[DFT (r2SCAN)] scandium cobalt antimonide (Sc4CoSb) (space group C2/c, No. 15): plasma energy = 1.44 eV, root-mean-square Fermi velocity = 1.87 ×10⁵ m/s, product of resistivity and mean free path = 48.3 ×10⁻¹⁶ Ω m², minimum plasma energy ħω_p = 0.85 eV, largest intraband plasma frequency = 1.89 eV, ρλ product along the best axis = 28.3 ×10⁻¹⁶ Ω m²